Computed values

NiRhSi3Ge in Pm
functional: r2SCAN
energy of formation: -0.35 eV/atom

VZrSe4 in P2/m, 2D sheet, 1 layer
functional: TM
remark: doubtful: it includes the strain energy of another functional's geometry
energy of formation: -0.96 eV/atom

CaPtCuGa2 in P4/nmm
functional: r²SCAN+SOC
remark: doubtful: it includes the strain energy of another functional's geometry
energy of formation: -0.65 eV/atom

TaTi2Si5Ge in P1
functional: OFR2
remark: doubtful: it includes the strain energy of another functional's geometry
energy of formation: -0.47 eV/atom

Bi2ZnO4 in C2/m
functional: HSE06
energy of formation: -1.16 eV/atom

Sn2MgSb2 in Cmc21
functional: r2SCAN
energy of formation: -0.02 eV/atom

aluminum oxide in Pbcn
functional: SCAN
remark: doubtful: it includes the strain energy of another functional's geometry
energy of formation: -3.33 eV/atom
expt.: Al2O3 (phase not stated): formation enthalpy = -1676 kJ/mol, or -3.474 eV/atom (298.15 K)

SnSr4S5 in I4/m
functional: PET-OMat-S (machine-learned potential)
energy of formation: -1.80 eV/atom